Calculated properties

Task: estimate the HSE06 result for AsHK₂Sn [P2₁/m, monoclinic].
Answer: computed E_g (direct) 1.17 eV, computed SOC-corrected band gap 1.16 eV and computed E_g^dir (with SOC) 1.16 eV

Q: What does r²SCAN+rVV10 give for recoil-free γ-ray resonance absorption by antimony-121 in cubic potassium antimonide?
A: The Sb Mössbauer isomer shift with respect to InSb is 1.08 mm/s and the Sb Mössbauer quadrupole coupling constant e²qQ is 0.00 mm/s.

Q: What does r²SCAN give for Nb₂Pt₃Rh₃ [Pmmm, orthorhombic]?
A: The shear modulus is 134 GPa, the Young's modulus is 346 GPa, the Poisson ratio is 0.29, the mass per unit volume is 14.9 g/cc, the bulk modulus B is 276 GPa and the elastic anisotropy index Aᵁ is 0.21.

Task: estimate the r²SCAN+rVV10 result for Ba₃Cu₂Sb₄ [C2/m, monoclinic].
Answer: real dielectric function ε_1(633 nm) 0.52 and imaginary part of the relative permittivity at 633 nm 13

Q: What does r²SCAN+rVV10 give for CrCsP₂S₅Se₂ [C2, monoclinic]?
A: The electron m* (∥ b) is 2.1 m₀, the electron effective mass along a is 6.7 m₀ and the m_e* (⊥ ab) is 13 m₀.

Q: What does r²SCAN+U give for Sr2FeTcO6 [I4/m]?
A: The volume-specific absorption cross-section σ_abs/V of a small sphere in H₂O (400–700 nm) is 8.4 μm²/μm³ and the volume-specific absorption cross-section σ_abs/V of a small sphere in H₂O (700–1350 nm) is 2.7 μm²/μm³.

Q: What does r²SCAN give for Ag₅La₂Mg₁₂ [R3̄m, rhombohedral]?
A: The 5d-projected electron count per La site in the occupied bands is 3.0, the occupied La 5d band centre relative to E_F is -1.20 eV, the 4f-projected electron count per La site in the occupied bands is 0.1, the occupied La 4f band centre relative to E_F is -0.88 eV, the 4d-projected electron count per Ag site in the occupied bands is 9.9 and the occupied Ag 4d band centre relative to E_F is -5.13 eV.

Task: estimate the r²SCAN result for Ga₁₂RhY₄ [Im3̄m, cubic].
Answer: imaginary part of the interband dielectric function at 3 eV 18 and imaginary part of the interband dielectric function at 5 eV 8.4

Q: What does r²SCAN give for FePd₂Pt₅ [I4/mmm, tetragonal]?
A: The real dielectric function ε_1(633 nm) is -19 and the imaginary part of the relative permittivity at 633 nm is 28.

Task: estimate the r²SCAN result for Ir₂Mg₂Si [Immm, orthorhombic].
Answer: reflectance at 450 nm 40 %, reflectance at 550 nm 44 %, reflectance at 633 nm 47 % and reflectance at 650 nm 47 %

Task: estimate the GW (G0W0 from r²SCAN) result for F₆FeSn [P1̄, triclinic].
Answer: computed bandgap energy 3.26 eV

Q: What does r²SCAN give for Au3In2Ga [C2/c]?
A: The electric field gradient V_zz at Ga is 4.89 ×10²¹ V/m², the Ga-site field-gradient asymmetry parameter is 0.87, the magnitude of e²qQ/h at the Ga site is 20.2 MHz and the highest NQR transition frequency for Ga is 11.3 MHz.

Q: What does r²SCAN give for CMo₂PuSi₂ [P4/mmm, tetragonal]?
A: The CIE 1976 lightness is 77, the CIELAB red-green coordinate a* is -1, the yellowness (b*) is 2 and the C* is 2.

Q: What does r²SCAN shifted to the HSE06 gap give for Al₂As₂KNaO₉ [Pnma, orthorhombic]?
A: The threshold energy for direct absorption of 1 per micrometer is 6.27 eV, the computed absorption onset relative to the band gap is 0.50 eV, the threshold energy for direct absorption of 10 per micrometer is 6.84 eV, the direct absorption coefficient at 589 nm is 0.00 per μm and the ideal solar cell efficiency for a 0.5 μm thick absorber with direct absorption only is 0.0 %.

Q: What does r²SCAN give for CrRbS₃V [P2₁/m, monoclinic]?
A: The ⟨V_Bader⟩(Rb) is 26.4 Å^3, the ⟨V_Bader⟩(Cr) is 11.1 Å^3, the ⟨V_Bader⟩(V) is 10.4 Å^3 and the ⟨V_Bader⟩(S) is 26.9 Å^3.

Q: What does r²SCAN give for Ga₂NiPt₂ZnZr₃ [Amm2, orthorhombic]?
A: The V/N is 16.9 A^3/atom.

Task: estimate the r²SCAN result for BaMgZnAl2 [Imm2].
Answer: unscreened Drude plasma energy 4.48 eV, position of the lowest plasmon resonance 11.04 eV, −ε_1/ε_2 at 633 nm 0.08, solar-weighted absorptance of an optically thick sample 42 %, T_lum (film thickness 10 nm) 22 % and width of the hyperbolic region 0.00 eV

Q: What does r²SCAN+rVV10 give for Ag₂S₂SeTe [Cc, monoclinic]?
A: The nearest-neighbour Te–S distance is 2.41 Å, the nearest-neighbour Te–Se distance is 2.51 Å and the nearest-neighbour Ag–S distance is 2.53 Å.

Task: estimate the r²SCAN result for Fe2CoB2 [Immm].
Answer: magnetization 1.46 T and spin polarization ratio at the Fermi level -61 %

Q: What does r²SCAN give for CrMnNi₄Sn₂ [R3̄m, rhombohedral]?
A: The partial DOS of Cr 3d states at E_F per eV and Cr atom is 0.68, the partial DOS of Mn 3d states at E_F per eV and Mn atom is 0.28, the partial DOS of Ni 3d states at E_F per eV and Ni atom is 0.59, the partial DOS of Sn 5s states at E_F per eV and Sn atom is 0.044 and the partial DOS of Sn 5p states at E_F per eV and Sn atom is 0.33.

Task: estimate the r²SCAN result for CuAg2Au [I4/mmm].
Answer: average Bader charge of Cu 0.27 e, average Bader charge of Ag 0.09 e and average Bader charge of Au -0.45 e

Q: What does r²SCAN give for CaLaPdSi₂ [C2/m, monoclinic]?
A: The ⟨V_Bader⟩(Ca) is 14.7 Å^3, the ⟨V_Bader⟩(La) is 22.6 Å^3, the ⟨V_Bader⟩(Pd) is 24.5 Å^3 and the ⟨V_Bader⟩(Si) is 26.5 Å^3.

Task: estimate the r²SCAN+rVV10 shifted to the HSE06 gap result for C4H5GdN2O7S [P21/c].
Answer: n_∞ 1.72, high-frequency dielectric constant 2.94, refractive index at 589 nm 1.74, birefringence in the long-wavelength limit 0.185, birefringence (λ = 589 nm) 0.206 and Abbe number V_d 38

Q: What does r²SCAN+rVV10 give for AsBi₃La₄ [Cmmm, orthorhombic]?
A: The nearest-neighbour La–As distance is 3.17 Å and the nearest-neighbour La–Bi distance is 3.26 Å.